DFT results

r²SCANh predicts that triclinic Li16Tl15Zn16PdS32 in P1, no. 1 has a formation energy of -0.95 eV per atom. r²SCAN+D4 gives GeSb4S7 in P-3m1 a formation energy of -0.23 eV per atom. DFT-r2SCAN predicts that the (01-18) facet of rhombohedral iron rhodium silicide (FeRh4Si2) in R-3m, no. 166 has a work function of 4.73 eV. DFT-r2SCAN gives sodalite-type Sr4Al6O12S(111) (remark: may be polar) a surface energy of 1.39 J/m². HSEsol predicts that orthorhombic barium tungsten oxide (BaW2O6) in Cmcm, no. 63 has a volume of 13.7 Å³ per atom. DFT-r2SCAN gives hexagonal Th-Al compound ThAl3(10-10) in P63/mmc, no. 194 a work function of 3.09 eV. r²SCAN+rVV10 gives monoclinic Cu2ZnGeTeS3(010) in Cm, no. 8 a surface energy of 0.67 J/m². HSE06 (on a learned potential's structures, which DFT didn't relax again where its forces were small, with any size correction from that potential's own relaxations, and in HSE06's lattice) gives M-GdTaO4 (ion: O, by: vacancy, directions: 3) (remark: here with no correction for the supercell's size) a migration barrier for O by vacancies in all three directions, by HSE06 of 1.05 eV. a learned potential, on slabs that it relaxed and DFT didn't gives trigonal bismuth cobalt oxide (Bi2CoO6) in P321, no. 150 a mean surface energy of the equilibrium shape, from slabs that a learned potential relaxed and DFT didn't of 0.99 J/m², a share of the equilibrium shape on its main form of face, from slabs that a learned potential relaxed and DFT didn't of 32 %, a flatness of the equilibrium shape, from slabs that a learned potential relaxed and DFT didn't of 1, an elongation of the equilibrium shape, from slabs that a learned potential relaxed and DFT didn't of 1.01 and a sphericity of the equilibrium shape, from slabs that a learned potential relaxed and DFT didn't of 0.96. HSEsol predicts that monoclinic calcium scandium tin selenide (Ca7Sc16SnSe32) in C2/m, no. 12 has a theoretical band gap of 1.49 eV. band alignment in G0W0 (on r²SCAN's bands) predicts that the (110) facet of cubic gallium aluminum arsenide (Ga7AlAs8) in F-43m, no. 216 has an ionisation energy by G0W0 at the most stable face of 5.84 eV and an electron affinity by G0W0 of 4.16 eV. DFT-r2SCAN gives the (112) facet of tetragonal zirconium copper germanide (Zr4CuGe) in I422, no. 97 a work function of 3.54 eV. DFT-r2SCAN predicts that tetragonal La-Zn-Al compound LaZn2Al2 in I4/mmm, no. 139 has a bulk modulus of 81 GPa. optB86b-vdW gives Mg2ZnTe3 in Cc a share of the equilibrium shape on its main form of face of 33 % and a sphericity of the equilibrium shape of 0.90. DFT-r2SCAN predicts that the (110) surface of Rb3Au7 in Cmmm has an adsorption energy of H by r2SCAN of -0.56 eV, an adsorption energy of OOH by r2SCAN of 2.94 eV and an adsorption energy of H less that of OOH by r2SCAN of -3.50 eV. r²SCAN+rVV10 gives the (12-1) facet of triclinic lanthanum telluride (La5Te7) in P-1, no. 2 a surface energy of 0.47 J/m². r²SCAN+rVV10 gives the (10-12) surface of ZrNbGa in P63/mmc a work function of 4.09 eV. r²SCAN+rVV10 gives anticotunnite Cs2Se a bulk modulus of 14 GPa. r²SCAN+U gives tetragonal nickel rhodium oxide (NiRh2O4) in I41md, no. 109 a largest atomic moment of 1.63 μB, a magnetisation of 0.00 T and a lead of parallel spins over the best other order of -1 meV per magnetic atom. DFT-HSE06 gives monoclinic Ag2HgSiTeS3 in Cm, no. 8 a theoretical least direct gap of 1.33 eV. r²SCAN+rVV10 gives orthorhombic Hf-Rh-Cu compound Hf4RhCu(131) in Cmmm, no. 65 a surface energy of 2.10 J/m². DFT-r2SCAN gives PbInO2 in R-3m (face: (0 0 1)) (remark: with most of the surface rearranged) a mean surface energy of the equilibrium shape of 0.50 J/m², a share of the equilibrium shape on its main form of face of 79 %, a flatness of the equilibrium shape of 1.35, an elongation of the equilibrium shape of 1, a sphericity of the equilibrium shape of 0.84 and a formation energy of a 5 nm particle of -1.317 eV per atom. DFT-r2SCAN predicts that orthorhombic scandium tantalum oxide (ScTaO4) in Cmmm, no. 65 has a bulk modulus of 208 GPa. r²SCAN+U gives monoclinic barium copper magnesium oxide (Ba7Cu24MgO32) in Cm, no. 8 a density of 5.42 g/cm³ and an energy above competing phases of 48 meV/atom. RPBE predicts that the (001) surface of ScNiIn in Pmma (slab: large) has an adsorption energy of H by RPBE of -0.083 eV, an adsorption energy of CO by RPBE of -1.21 eV and an adsorption energy of H less that of CO by RPBE of 1.13 eV. an optimally tuned hybrid (PBE-based) gives thoreaulite (SnTa2O6) a tuned share of exact exchange at short range of 41.0 % and a spread of the Wannier function that it's tuned on of 2.20 Å². DFT-r2SCAN predicts that cubic barium strontium titanium oxide (BaSr7Ti8O24) in Pm-3m, no. 221 has a bulk modulus of 188 GPa. r²SCAN+rVV10 predicts that orthorhombic barium cadmium arsenide (Ba2CdAs2) in Cmc21, no. 36 has a magnetic moment of 0.00 μB per atom. r²SCAN, against HSE06's band edges predicts that Rh on P's site in Cu2P7 in C2/m has a defect's acceptor level, above the valence-band top of 0.92 eV and a defect's deepest level, from the nearer band edge of 0.37 eV. r²SCAN+rVV10 predicts that monoclinic thallium chloride (TlCl3) in C2/m, no. 12 (spin polarisation off) has a formation energy of -0.93 eV per atom. Experiment gives TlCl3 (monoclinic, C2/m) a formation enthalpy of -315.1 kJ/mol (298 K). r²SCAN+rVV10 gives Sr3Ge2O7 in I4/mmm a density of 5.98 g/cm³, an energy above competing phases of 46 meV/atom and a cohesive energy of 5.49 eV/atom. DFT-r2SCAN predicts that the (211) facet of orthorhombic hafnium germanide (HfGe) in Immm, no. 71 (remark: perhaps lowered by a distortion) has a surface energy of 1.17 J/m².